{"compound": "HfPt6Si4", "space_group": "P-6m2, no. 187", "method": "PBEsol", "bulk modulus [GPa]": 218}